DFT results

crystal & system & functional & remark & binding energy E$_b$ of the gallium 2p3/2 level with respect to the vacuum level of the surface without adsorbates (calibrated to one measured line) [eV] \\
\hline
bare GaN (10$\bar{1}$0) substrate & surface Ga atom (bonded to 3 N, and to N of the adsorbate; level with the adsorbate-free surface's top heavy atom) beside intact adsorbed NH3, coverage = 1.01/nm2 & r²SCAN ΔSCF on r²SCAN+rVV10 geometries & its lab check passed, but had no case like this; its calibration, in a metal, may not carry over & 1121.92 \\
AlN(0001), with three F for every four top Al atoms & Ga atom (bonded to 3 C, and to F of the surface) of intact adsorbed GaMe3, coverage 1.00 per nm² & HSE06 ΔSCF on r²SCAN+rVV10 geometries & its lab check passed, but had no case like this; the slab has an unscreened polarization field; the slab's own field lowers the top's lines by roughly 0.55 eV against the substrate's; its calibration, in a metal, may not carry over; at best metastable, as a reacted form is lower; a bond of the surface opens & 1123.82 \\
pristine β-Ga$_2$O$_3$(010) & surface Ga atom (bonded to 3 O, and to O of the adsorbate; 0.2 Å below the adsorbate-free surface's top heavy atom) beside intact adsorbed hexafluoroacetylacetone (enol), coverage = 0.73/nm2 & HSE06 ΔSCF on r²SCAN+rVV10 geometries & its lab check passed, but had no case like this; the surface is metastable, as it has a lower form; its calibration, in a metal, may not carry over; at best metastable, as a reacted form is lower; a bond of the surface opens & 1123.27 \\
bare In0.5Ga0.5As(110) & surface Ga atom (bonded to 3 As, and to N of the adsorbate; 0.6 Å below the adsorbate-free surface's top heavy atom) beside intact adsorbed NH3, coverage 0.69 per nm² & HSE06 ΔSCF on r²SCAN+rVV10 geometries & its lab check passed, but had no case like this; the alloy is an ordered stand-in; its calibration, in a metal, may not carry over & 1121.85 \\
bare GaAs (110) substrate & surface Ga atom (bonded to 3 As, and to N of the adsorbate; 0.2 Å below the adsorbate-free surface's top heavy atom) beside the adsorbed product of the step N2H4 → NHNH2* + H* (N2H4 dissociates at a bond to H), coverage = 0.74/nm2 & HSE06 ΔSCF on r²SCAN+rVV10 geometries & its lab check passed, but had no case like this; its calibration, in a metal, may not carry over; the product may have lower forms & 1121.79 \\